Compound, Case, Functional, Remark, Reactive adsorption energy from the gas (negative if exothermic) [eV]
"Hf(OiPr)4 adsorbed on dried amorphous SiO2, with strained, exposed Si and 1.4 free OH per nm²", "coverage 0.34 per nm², reacted: split into HfC9H21O3 (on O and Si) and C3H7O (on Si), 1 Hf-O bond opened", ωB97M-V//r2SCAN+rVV10, "the same calculation in r2SCAN+rVV10 missed its lab check; one small patch, and a learned potential made the glass; counts from the monomer, though the vapour can be largely dimers; the surface is metastable, as it has a lower form; other products may be lower", -5.23
"SiCl2 adsorbed on Si(100)-(2×1) with one OH and one H per dimer, all OH on the same side of the row", "coverage 0.85 per nm², reacted: SiOHCl2 (with OH from the surface, on Si)", HSE06-D3//r2SCAN+rVV10, not checked against measurements; other products may be lower, -2.77